Compound  Symmetry  Functional  Remark  E<sub>f</sub> [eV/atom]
Fe<sub>3</sub>Pd<sub>2</sub>  I4/mmm  PBE  doubtful: it includes the strain energy of another functional's geometry  -0.02